DFT results

With optB88-vdW//r2SCAN+rVV10, we obtain for the reaction [C5H7O2]* + AlMe2(OiPr) → Me* + [C5H7O2]AlMe(OiPr)* (AlMe2(OiPr) = isopropoxodimethylaluminium) at a full inhibitor layer of acetylacetone (enol) (bound by Hacac → C5H7O2* + ½ H2; 2.7 per nm²) on clean (110) facet of W (supercell area of 1.48 nm²) (remark: not checked against measurements) a reaction energy (from the separated reactants to the adsorbed products) of -0.41 eV.
Calculations on the reaction HfCl4 → HfCl3* + Cl* at a full inhibitor layer of pivalic acid (bound by tBuCOOH → C5H9O2* + ½ H2; 3.8 per nm²), less one molecule per cell, on clean (0001) facet of Ru (supercell area of 1.57 nm²) with rev-vdW-DF2//r2SCAN+rVV10 (remark: not checked against measurements; the inhibitors move aside, over an unknown barrier) yield a reaction energy (from the separated reactants to the adsorbed products) of -2.08 eV.
With RPBE//rev-vdW-DF2, we obtain for dissociation of adsorbed N(CH3)2 into CH3NCH2* and H* on Si-terminated CoSi2(111) (remark: not checked against measurements) a reaction energy (each species adsorbed separately) of 0.37 eV.
Calculations on the reaction Ge2H6(g) → GeH3* + GeH3* (dissociative adsorption) at the two atoms of one dimer (bare Si and bare Si) on Si(001) 2×1 surface, H-terminated away from the reaction site, with one C atom in the nearest top-layer site of the same kind not bonded to the reaction site (surface supercell of 2.36 nm²) with RPBE//r2SCAN+rVV10 (remark: not checked against measurements; other bonds change too; the product isn't quite the equation's) yield a reaction energy (from the separated reactants to the product) of -0.69 eV.